According to HISS, NbTiS4 (P-1, #2) has a density of states N(E) averaged over approximately E_F ± 0.4 eV of 0.324 states/eV per atom. According to rVV10, Nb3MoS8 (R3m, #160) (+3% biaxial strain in the (0001) plane, other dimensions held) has a density of states N(E) averaged over approximately E_F ± 0.4 eV of 0.718 states/eV per atom, an energy difference ΔE with respect to the unstrained lattice of 24.35 meV atom⁻¹ and a mean biaxial stress (tension positive) of 6.232 GPa. According to hybrid DFT (HSE06), Nb8Ni3Ru (C2/m) (-3% biaxial strain in the (001) plane, other dimensions held) has a density of states N(E) averaged over approximately E_F ± 0.4 eV of 0.700 states/eV per atom, an energy difference ΔE with respect to the unstrained lattice of 40.86 meV atom⁻¹ and a mean biaxial stress (tension positive) of -14.90 GPa. At the hybrid DFT (HSE06) level, Ti3ZnAl2 (P4/mmm, #123) shows a density of states N(E) averaged over approximately E_F ± 0.4 eV of 0.634 states/eV per atom. At the HSE12s level, Sn2Si2Ge3C (Cmm2, #35) shows a density of states N(E) averaged over approximately E_F ± 0.4 eV of 0.091 states/eV per atom and a highest Gamma-point phonon wavenumber of the calculated cell of 575.2 cm⁻¹. According to vdW-DF-cx, Sc8Zr2LiZn (I4/mmm) has a density of states N(E) averaged over approximately E_F ± 0.4 eV of 1.415 states/eV per atom. According to TM, Cu3BiS4 (I-42m, #121) has a density of states N(E) averaged over approximately E_F ± 0.4 eV of 0.606 states/eV per atom. At the DFT-PBEsol level, Ti3VCr2N6 (C2/m, #12) (remark: doubtful) shows a density of states N(E) averaged over approximately E_F ± 0.4 eV of 0.612 states/eV per atom, a near-E_F spin polarization of 3.36 %, a shear modulus (VRH average) of 164.5 GPa, a VRH-averaged elastic modulus E of 415.8 GPa, a highest Gamma-point phonon wavenumber of the calculated cell of 621.2 cm⁻¹ and a maximum spin magnetic moment on a single atom of 1.627 μB. According to r2SCAN+SOC, HfTi2S3Se2Te (Cm, #8) has a density of states N(E) averaged over approximately E_F ± 0.4 eV of 0.297 states/eV per atom. At the vdW-DF3-opt2 level, Hf6Mo2WPd3 (Cmmm, #65) shows a density of states N(E) averaged over approximately E_F ± 0.4 eV of 0.681 states/eV per atom. According to MGGAC, WSnO4 (Cmmm) has a density of states N(E) averaged over approximately E_F ± 0.4 eV of 0.453 states/eV per atom. At the rVV10 level, Au2P2Se3S (P1, #1) shows a density of states N(E) averaged over approximately E_F ± 0.4 eV of 0.271 states/eV per atom, a highest Gamma-point phonon wavenumber of the calculated cell of 446.6 cm⁻¹ and an enthalpy of mixing ΔH_mix from the Cm end members AuPS2 and AuPSe2 of 11.95 meV atom⁻¹. At the optB86b-vdW+SOC level, CrCu3Se4 (P-43m) shows a density of states N(E) averaged over approximately E_F ± 0.4 eV of 0.337 states/eV per atom, a maximum spin magnetic moment on a single atom of 1.349 μB and a maximum absolute m_orb over all atomic sites of 0.014 μB. According to DFT (LDA), Ni2AuZn (C2/m, #12) has a density of states N(E) averaged over approximately E_F ± 0.4 eV of 1.141 states/eV per atom and a maximum spin magnetic moment on a single atom of 0.000 μB. According to hybrid DFT (HSE06), Ru2N (Pnnm, #58) (on the lattice of Ru2C) has a density of states N(E) averaged over approximately E_F ± 0.4 eV of 0.595 states/eV per atom and a highest Gamma-point phonon wavenumber of the calculated cell of 635.5 cm⁻¹. At the hybrid DFT (HSE06) level, In2Ga2N3As (Pm) shows a density of states N(E) averaged over approximately E_F ± 0.4 eV of 0.075 states/eV per atom.